1. orthorhombic titanium disilicide (Fddd), single additional Cl atom, on the Si sublattice, displacing the host Si, axes ordered a < b < c: r²SCAN distance from the Cl defect atom to the nearest Si site of the perfect lattice 0.04 Å